First-principles data

The etch step (*CH2)Si(CH3)3 + HCl(g) → *CH3 + SiCl(CH3)3(g) (HCl breaking the last Si-C back bond) on single-silanol-terminated (101) surface of α-cristobalite SiO2 with a hydroxyl density of 4.9 nm⁻² (supercell cross-section 1.63 nm²) was studied in HSE06-D3(BJ)//r²SCAN+rVV10 (remark: not checked against measurements), where its energy of adsorption before reaction (negative = favourable) equals -0.34 eV, its E_rxn (non-interacting products minus non-interacting reactants) equals -0.78 eV, its energy of the separated products relative to the separated reactants for the best site found equals -0.84 eV, its adsorbed product complex energy with respect to the isolated reactants equals -1.45 eV and its desorption energy of the gas-phase product equals 0.66 eV.
The reaction Si2Cl6(g) → Si2Cl5* + Cl* (dissociative adsorption) at neighbouring atoms of two dimers in one row (bare Si and bare Si) on otherwise H-terminated Si(001)-(2×1) (periodic surface cell, 2.36 nm²) was studied in rev-vdW-DF2//r²SCAN+rVV10 (remark: not checked against measurements), where its ΔE_ads before reaction (negative if bound) equals -0.55 eV and its E(product) − E(separated reactants) equals -2.78 eV.
Within HSE06-D3(BJ)//r²SCAN+rVV10 with a CCSD(T) cluster correction, the etch step (*N)2(*NH)SiF + HF(g) → (*N)(*NH)SiF2 + *NH (HF breaking the Si-N back bond (to *N)) on β-Si3N4(0001) with 6.0 × 10¹⁴ OH/cm² and 6.0 × 10¹⁴ NH/cm² (supercell cross-section 1.50 nm²) (remark: not checked against measurements; the surface is metastable, as it has a lower form) is found to have an energy of adsorption before reaction (negative = favourable) of -0.51 eV.